Calculated properties

free-standing Hf<sub>0.5</sub>Zr<sub>0.5</sub>O<sub>2</sub> slab (parent phase: monoclinic P21/c, orientation: (-111), cation layers: 6), Hf and Zr in alternate planes, bare, doped with 2 La for Hf and 1 O vacancy per 44 Å² cell, dopants in the middle layers; r2SCAN on r2SCAN+rVV10 geometries (remark: not checked against measurements); La dopant formation energy with hexagonal La<sub>2</sub>O<sub>3</sub> as source and monoclinic HfO<sub>2</sub> as sink 1.017 eV per La; absolute change on doping in the vacuum-level difference between the two faces 0.32 eV
isolated slab with 6 metal-atom layers built from bulk ferroelectric Pca21 ZrO<sub>2</sub> in the (100) orientation, polar axis c, 1×2 cell, bare, doped with 1 La for Zr and 1 interstitial H per 51 Å² cell, dopants in the middle layers; LDA on r2SCAN+rVV10 geometries (remark: not checked against measurements); dopant solution energy (H<sub>2</sub>O and hexagonal La<sub>2</sub>O<sub>3</sub> consumed, monoclinic ZrO<sub>2</sub> formed) 0.215 eV per La; absolute change on doping in the vacuum-level difference between the two faces 0.14 eV